Simulation summary

Q: What does DFT-r2SCAN give for the 13 O atoms (those within 4 Å of the defect) at interstitial H (charge -1; as H on metal; nearest metals Ga at 1.6 Å, Zn at 1.8 Å, Ga at 2.8 Å, Ga at 2.9 Å and Ga at 3.0 Å) in amorphous In-Ga-Zn-O (In:Ga:Zn = 1:4:1) (remark: not checked against measurements; a learned potential made the glass; usually not the lowest form at this charge; without the cell's charged background, about 0.2 eV higher per unit of positive charge)?
A: The average initial-state O 1s BE shift vs. the same atoms in the defect-free cell is -0.25 eV.

Q: What does DFT-r2SCAN give for the 15 non-hydroxyl O atoms (those within 4 Å of the defect) at interstitial H (charge -1; as a hydroxyl; nearest metals Zn at 2.3 Å, Ga at 2.3 Å, Ga at 2.4 Å, Ga at 2.7 Å and Ga at 3.0 Å) in Ga-Zn-O in the amorphous phase (Ga:Zn at. ratio 5:1) (remark: not checked against measurements; a learned potential made the glass; metals trap two of the electrons; includes a lasting rearrangement of the glass; without the cell's charged background, about 0.2 eV higher per unit of positive charge)?
A: The average initial-state O 1s BE shift vs. the same atoms in the defect-free cell is -0.04 eV.

Q: What does DFT-r2SCAN give for the 11 O atoms (those within 4 Å of the defect) at interstitial H (charge -1; as H on metal; nearest metals Zn at 1.6 Å, Ga at 1.9 Å, Ga at 3.0 Å, Ga at 3.1 Å and Ga at 3.2 Å) in amorphous In-Ga-Zn-O (In:Ga:Zn = 1:2:1) (remark: not checked against measurements; a learned potential made the glass; usually not the lowest form at this charge; without the cell's charged background, about 0.2 eV higher per unit of positive charge)?
A: The average initial-state O 1s BE shift vs. the same atoms in the defect-free cell is -0.09 eV.

Q: What does DFT-r2SCAN give for the 11 O atoms (those within 4 Å of the defect) at an O vacancy (charge +2; the missing O was bonded to 3 In; nearest metals In at 2.1 Å, In at 2.3 Å, In at 2.4 Å, In at 3.0 Å and In at 3.2 Å) in amorphous In-Ga-Zn-O (In:Ga:Zn = 5:1:6) (remark: not checked against measurements; a learned potential made the glass; without the cell's charged background, about 0.2 eV higher per unit of positive charge)?
A: The average initial-state O 1s BE shift vs. the same atoms in the defect-free cell is 0.35 eV.

Task: estimate the DFT-r2SCAN result for the 11 O atoms (those within 4 Å of the defect) at an O vacancy (charge 0; the missing O was bonded to 3 Ga; nearest metals Ga at 1.4 Å, Ga at 1.5 Å, Ga at 2.8 Å, Ga at 3.4 Å and Ga at 3.6 Å) in Ga-Zn-O in the amorphous phase (Ga:Zn at. ratio 2:1) (remark: not checked against measurements; a learned potential made the glass; includes a lasting rearrangement of the glass).
Answer: average initial-state O 1s BE shift vs. the same atoms in the defect-free cell -0.27 eV

Task: estimate the DFT-r2SCAN result for the 13 O atoms (those within 4 Å of the defect) at an O vacancy (charge +2; the missing O was bonded to 1 In and 2 Ga; nearest metals Ga at 2.0 Å, Ga at 2.3 Å, In at 2.5 Å, Ga at 2.9 Å and Ga at 3.1 Å) in In-Ga-O in the amorphous phase (In:Ga at. ratio 1:2) (remark: not checked against measurements; a learned potential made the glass; without the cell's charged background, about 0.2 eV higher per unit of positive charge).
Answer: average initial-state O 1s BE shift vs. the same atoms in the defect-free cell 0.33 eV

Task: estimate the DFT-r2SCAN result for the 13 non-hydroxyl O atoms (those within 4 Å of the defect) at interstitial H (charge -1; as a hydroxyl; nearest metals Zn at 2.3 Å, Zn at 2.5 Å, Zn at 2.8 Å, Zn at 3.0 Å and Zn at 3.4 Å) in Ga-Zn-O in the amorphous phase (Ga:Zn at. ratio 1:5) (remark: not checked against measurements; a learned potential made the glass; metals trap two of the electrons, and in HSE06 such forms are almost never as stable as charge +1; includes a lasting rearrangement of the glass; without the cell's charged background, about 0.2 eV higher per unit of positive charge).
Answer: average initial-state O 1s BE shift vs. the same atoms in the defect-free cell -0.08 eV

Task: estimate the DFT-r2SCAN result for the 10 O atoms (those within 4 Å of the defect) at an O vacancy holding one H (charge +1; as H on metal; the missing O was bonded to 1 In and 3 Zn; nearest metals Zn at 1.8 Å, In at 2.1 Å, Zn at 2.5 Å, Zn at 2.6 Å and Zn at 2.9 Å) in In-Zn-O in the amorphous phase (In:Zn at. ratio 1:3) (remark: not checked against measurements; a learned potential made the glass; without the cell's charged background, about 0.2 eV higher per unit of positive charge).
Answer: average initial-state O 1s BE shift vs. the same atoms in the defect-free cell 0.11 eV

Task: estimate the DFT-r2SCAN result for the 16 O atoms (those within 4 Å of the defect) at an O vacancy holding one H (charge -1; as H on metal; the missing O was bonded to 2 In and 1 Ga; nearest metals Ga at 1.6 Å, In at 1.9 Å, In at 2.4 Å, In at 3.1 Å and Ga at 3.1 Å) in In-Ga-O in the amorphous phase (In:Ga at. ratio 2:1) (remark: not checked against measurements; a learned potential made the glass; metals trap two of the electrons, and in HSE06 such forms are almost never as stable as charge +1; without the cell's charged background, about 0.2 eV higher per unit of positive charge).
Answer: average initial-state O 1s BE shift vs. the same atoms in the defect-free cell -0.07 eV